Calculated properties

Q: What does r2SCAN+rVV10//rev-vdW-DF2 give for atomic H adsorbed on Ir(111) precovered with 5.8 CH3C per nm² (1.03 nm² cell) (remark: the same calculation in rev-vdW-DF2 missed its lab check on clean surfaces)?
A: The ΔE_form, H2(g) reference is -0.56 eV and the change in adsorption energy relative to the clean surface (positive = weaker binding) is 0.06 eV.

Task: estimate the RPBE//rev-vdW-DF2 result for adsorbed cyclic CCCHCHCH on the RhAl(110) surface exposing both Al and Rh (remark: the same calculation in rev-vdW-DF2 missed its lab check).
Answer: formation energy relative to CH4(g) and H2(g) 7.54 eV